- LN in R3c, no. 161, decohesion between adjacent (10-10) planes, LiNbO3-type structure, a corrugated cut whose sides interlock by 0.24 Å, with O outermost on one side and Li and O on the other: r²SCAN (remark: not checked against measurements; a lower magnetic state may have been missed; may depend on the slab's thickness) sum of the unrelaxed surface energies of the two cleavage faces (γ1 + γ2) 5.55 J m⁻², rigid W_sep per broken bond 1.37 eV
- lithium fluoride in Fm-3m, no. 225, decohesion between adjacent (111) planes, cleavage between adjacent Li and F planes spaced 1.15 Å apart: PBEsol on rescaled r2SCAN geometries (remark: not checked against measurements; may be of another magnetic state; may depend on the slab's thickness) sum of the unrelaxed surface energies of the two cleavage faces (γ1 + γ2) 9.40 J m⁻²
- Bi in R-3m, cleavage on the (11-20) plane, A7 structure, cut between atomic planes 2.27 Å apart: RPBE on rescaled r2SCAN geometries (remark: not checked against measurements) sum of the unrelaxed surface energies of the two cleavage faces (γ1 + γ2) 0.967 J m⁻², peak cohesive stress in unrelaxed cleavage, approximated by the stress at r2SCAN's peak-stress opening 6.22 GPa
- SiC in P63mc, cleavage on the (01-12) plane, 4H polytype, a corrugated cut whose sides interlock by 0.10 Å, with C outermost on one side and Si on the other: r²SCAN (remark: not checked against measurements; may depend on the slab's thickness) sum of the unrelaxed surface energies of the two cleavage faces (γ1 + γ2) 8.92 J m⁻², rigid W_sep per broken bond 3.25 eV
- niobium monocarbide in Fm-3m, no. 225, decohesion between adjacent (111) planes, cleavage between adjacent C and Nb planes spaced 1.29 Å apart: r²SCAN (remark: not checked against measurements; r2SCAN probably overstates the clean faces' magnetism) sum of the unrelaxed surface energies of the two cleavage faces (γ1 + γ2) 9.85 J m⁻², ideal cleavage strength (rigid separation) 65.5 GPa, separation δ at maximum traction 0.68 Å, rigid W_sep per broken bond 1.78 eV
- hafnia in P42/nmc, no. 137, decohesion between adjacent (100) planes, tetragonal structure, cleavage between layers 1.79 Å apart, with Hf and O in the outermost layer of each surface: PBEsol on rescaled r2SCAN geometries (remark: not checked against measurements) sum of the unrelaxed surface energies of the two cleavage faces (γ1 + γ2) 4.71 J m⁻², peak cohesive stress in unrelaxed cleavage, approximated by the stress at r2SCAN's peak-stress opening 35.2 GPa